Al substituting for O (site 2 of 2) in SrNi4O8 (R-3m) (1 in 16) was studied in DFT (PBEsol), where its near-Fermi-level density of states (DOS, window half-width ≈ 0.4 eV) equals 0.470 states/eV per atom, its spin polarisation near the Fermi level equals 27.02 %, its total spin moment per cell equals 6.981 μB and its maximum local spin moment equals 1.206 μB.